| formula | case | functional | remark | result |
|---|---|---|---|---|
| TaCl dissociation (TaCl* → Ta* + Cl*) on TaSi2(10-12), Si terminated, at an Si precoverage of 15.7 per nm² | 1.53 nm² surface supercell | harmonic transition-state theory on RPBE//rev-vdW-DF2 | the surface itself rearranges; the layer rearranges into a lower form than its reference; an adsorbed state may be short-lived; the layer has a lower arrangement that the search missed; the layer rearranges into a higher form than its reference, and a lower one may exist; the layer is metastable; only an estimate, as no saddle converged | log10 of the reverse rate coefficient in s⁻¹ per surface site at 300 °C, for unit coverages of the reacting species 13.1 |
| reaction MoCp2Cl2* + Al* → MoCp2Cl* + AlCl* on Mo(110) | - | harmonic transition-state theory on RPBE//rev-vdW-DF2 | an adsorbate's ring lies on the surface, and has nearly left its metal; further bonds break past the saddle | log10 of the reverse rate coefficient in s⁻¹ per surface site at 300 °C, for unit coverages of the reacting species -12.8 |
| reaction Si3H8* → SiH3SiH2* + SiH3* on Ni/Si-terminated NiSi(111) precovered with 1.9 (Cp) per nm² | 1.54 nm² surface supercell | harmonic transition-state theory on RPBE//rev-vdW-DF2 | - | log10 of the reverse rate coefficient in s⁻¹ per surface site at 300 °C, for unit coverages of the reacting species -10.2; decadic logarithm of the reactive sticking coefficient at 300 °C in the absence of blocking by the layer -17.7 |
| Co(0001) surface reaction Co(acac)3* → Co(CH3C(O)CHC(CH2)O)(acac)2* + H* | acac: acetylacetonate | harmonic transition-state theory on RPBE//rev-vdW-DF2 | close to its periodic image, so may depend on the cell's size; the barrier may be far too high, as the path may not begin at the reactant's lowest pose; it probably has a faster way to split | log10 of the reverse rate coefficient in s⁻¹ per surface site at 300 °C, for unit coverages of the reacting species 4.3; reactive sticking coefficient at 300 °C (log10) -31.9 |
| cyclo[C(CH2CH3)CH2CH2CH2CH]_ads → cyclo[C(CH2CH3)CH2CH2CHCH]_ads + H_ads at the Al/Ru-terminated RuAl(110) surface | - | harmonic transition-state theory on RPBE//rev-vdW-DF2 | - | log10 of the reverse rate coefficient in s⁻¹ per surface site at 300 °C, for unit coverages of the reacting species 6.5; reactive sticking coefficient at 300 °C (log10) -9.4 |
| reaction Ru(PhEt)(chd)* + O* → Ru(cyclo[CH2CHCHCHCHCH])(PhEt)* + OH* on Ru(10-11) | PhEt: ethylbenzene, chd: 1,3-cyclohexadiene | harmonic transition-state theory on r2SCAN+rVV10//rev-vdW-DF2 | the same calculation in rev-vdW-DF2 missed its lab check on barriers; an adsorbate's ring lies on the surface, and has nearly left its metal; a lower path, on which other bonds change too, may exist | log10 of the reverse rate coefficient in s⁻¹ per surface site at 300 °C, for unit coverages of the reacting species -32.9 |
| the reaction SiCl4* → SiCl3* + Cl* on Sc/Si-terminated ScSi(010) (axes c < a < b) | - | harmonic transition-state theory on r2SCAN+rVV10//rev-vdW-DF2 | the same calculation in rev-vdW-DF2 missed its lab check on barriers; it probably has a faster way to split; no saddle, as the path falls straight to the products; a reactant or product has no intact minimum | log10 of the reverse rate coefficient in s⁻¹ per surface site at 300 °C, for unit coverages of the reacting species -20.6 |
| elementary step Si3H8* → SiH3SiH2* + SiH3* over the Si termination of NiSi2(111) in the presence of preadsorbed nickel (15.6 atoms/nm²) | 1.15 nm² surface supercell | harmonic transition-state theory on r2SCAN+rVV10//rev-vdW-DF2 | the same calculation in rev-vdW-DF2 missed its lab check on clean surfaces' barriers; the barrier may be far too high, as the path may not begin at the reactant's lowest pose; the saddle is mainly another motion than the bond's breaking | log10 of the reverse rate coefficient in s⁻¹ per surface site at 300 °C, for unit coverages of the reacting species -3.9; reactive sticking coefficient at 300 °C (log10) 0.0 |
| Si3H8 + F → SiH3SiH2SiH2 + HF reaction with all species adsorbed on Si/Ti-terminated Ti5Si3(0001) | - | harmonic transition-state theory on RPBE//rev-vdW-DF2 | the program warned about an electronic state; an adsorbate has partly split; a much lower path may exist; only an estimate, as no saddle converged | log10 of the reverse rate coefficient in s⁻¹ per surface site at 300 °C, for unit coverages of the reacting species 6.9 |
| CH3CH2CH2CH3* dissociation to CH3CH2CH2CH2* + H* on the CoSi2(110) surface exposing both Co and Si | - | harmonic transition-state theory on RPBE//rev-vdW-DF2 | - | log10 of the reverse rate coefficient in s⁻¹ per surface site at 300 °C, for unit coverages of the reacting species 6.0; reactive sticking coefficient at 300 °C (log10) -15.2 |
| reaction Ir(C2H4)2(Cp)* → Ir(C2H4)(Cp)* + C2H4* on Ir(111) | - | harmonic transition-state theory on rev-vdW-DF2 | this method missed its lab check on barriers; an adsorbate's ring lies on the surface, and has nearly left its metal; only an estimate, as no saddle converged | log10 of the reverse rate coefficient in s⁻¹ per surface site at 300 °C, for unit coverages of the reacting species -17.4 |
| Ta(CH3)2(NH3)Cl2* → Ta(CH3)(NH3)Cl2* + CH3* on the N-terminated ε-TaN(10-11) surface | - | harmonic transition-state theory on rev-vdW-DF2 | this method missed its lab check on barriers | log10 of the reverse rate coefficient in s⁻¹ per surface site at 300 °C, for unit coverages of the reacting species 0.2 |
| reaction Si3H8* → SiH3SiH2* + SiH3* on Si-terminated PtSi(011) (axes b < a < c) precovered with 6.3 Cl per nm² | 1.58 nm² surface supercell | harmonic transition-state theory on rev-vdW-DF2 | this method missed its lab check on clean surfaces' barriers; the surface itself rearranges | log10 of the reverse rate coefficient in s⁻¹ per surface site at 300 °C, for unit coverages of the reacting species -2.2 |
| the reaction ZrCp2Cl2* + AlCl2* → ZrCp2Cl* + AlCl3* on Al-terminated D023-ZrAl3(110) | - | harmonic transition-state theory on r2SCAN+rVV10//rev-vdW-DF2 | the same calculation in rev-vdW-DF2 missed its lab check on barriers | log10 of the reverse rate coefficient in s⁻¹ per surface site at 300 °C, for unit coverages of the reacting species 9.1 |
| MoCl5* + SiH3* → MoCl4* + SiH3Cl* on Mo5Si3(110) (Si termination) | - | harmonic transition-state theory on RPBE//rev-vdW-DF2 | a bond is so stretched that an adsorbate may be little more than its pieces; a much lower path may exist; only an estimate, as no saddle converged; further bonds break past the saddle | log10 of the reverse rate coefficient in s⁻¹ per surface site at 300 °C, for unit coverages of the reacting species -12.2 |
| the reaction N2O* → N2* + O* on Rh(111) precovered with 1.9 (Cp) per nm² | 1.57 nm² cell | harmonic transition-state theory on RPBE//rev-vdW-DF2 | - | log10 of the reverse rate coefficient in s⁻¹ per surface site at 300 °C, for unit coverages of the reacting species -8.5; decadic logarithm of the reactive sticking coefficient at 300 °C in the absence of blocking by the layer -4.8 |
| bond cleavage in SiH3SiH2* to yield SiH3* and SiH2* on the Si-terminated HfSi(210) slab (bulk cell with b < c < a) | - | harmonic transition-state theory on optB88-vdW//rev-vdW-DF2 | the same calculation in rev-vdW-DF2 missed its lab check on barriers | log10 of the reverse rate coefficient in s⁻¹ per surface site at 300 °C, for unit coverages of the reacting species 7.9 |
| reaction NH* → H* + N* on Al/Cu-terminated θ-CuAl2(101) | - | harmonic transition-state theory on r2SCAN+rVV10//rev-vdW-DF2 | the same calculation in rev-vdW-DF2 missed its lab check on barriers; the surface itself rearranges | log10 of the reverse rate coefficient in s⁻¹ per surface site at 300 °C, for unit coverages of the reacting species 0.5 |
| reaction Ti(cyclo[CCHCHCHCH])(Cp)* → Ti(Cp)* + cyclo[CCHCHCHCH]* on Si/Ti-terminated C54-TiSi2(131) (axes a < b < c) | - | harmonic transition-state theory on RPBE//rev-vdW-DF2 | the saddle has no imaginary mode on a rigid slab | log10 of the reverse rate coefficient in s⁻¹ per surface site at 300 °C, for unit coverages of the reacting species 7.5 |
| the reaction Si2H6* → SiH3SiH2* + H* on Ni-terminated δ-Ni2Si(100) (axes b < a < c) precovered with 2.9 CH2CHCH2 per nm² | 1.05 nm² cell | harmonic transition-state theory on r2SCAN+rVV10//rev-vdW-DF2 | the same calculation in rev-vdW-DF2 missed its lab check on clean surfaces' barriers; the layer rearranges into a higher form than its reference, and a lower one may exist; an adsorbate has partly split | log10 of the reverse rate coefficient in s⁻¹ per surface site at 300 °C, for unit coverages of the reacting species 11.0 |
| surface reaction SiH3CH3* → SiH2CH3* + H* on the (110) face of CsCl-type RuSi with mixed Ru–Si termination and 2.1 preadsorbed C(CH2)3 per nm² | 0.97 nm² cell, tmm: trimethylenemethane | harmonic transition-state theory on RPBE//rev-vdW-DF2 | - | log10 of the reverse rate coefficient in s⁻¹ per surface site at 300 °C, for unit coverages of the reacting species 6.6; decadic logarithm of the reactive sticking coefficient at 300 °C in the absence of blocking by the layer -3.6 |
| reaction SiI3N(CH3)2* → SiI2N(CH3)2* + I* on Si-terminated ZrSi2(021) (axes c < a < b) | - | harmonic transition-state theory on RPBE//rev-vdW-DF2 | - | log10 of the reverse rate coefficient in s⁻¹ per surface site at 300 °C, for unit coverages of the reacting species 1.5; reactive sticking coefficient at 300 °C (log10) -11.2 |
| Al(CH3)3* + WO2Cl2* → Al(CH3)3Cl* + WO2Cl* on W(110) | - | harmonic transition-state theory on rev-vdW-DF2 | this method missed its lab check on barriers; a bond is so stretched that an adsorbate may be little more than its pieces; close to its periodic image, so may depend on the cell's size; only an estimate, as no saddle converged; further bonds break past the saddle | log10 of the reverse rate coefficient in s⁻¹ per surface site at 300 °C, for unit coverages of the reacting species -8.7 |
| the reaction AlCpCl2* → AlCl2* + (Cp)* on Al-terminated NiAl(100) | - | harmonic transition-state theory on RPBE//rev-vdW-DF2 | - | log10 of the reverse rate coefficient in s⁻¹ per surface site at 300 °C, for unit coverages of the reacting species 6.7; reactive sticking coefficient at 300 °C (log10) 0.0 |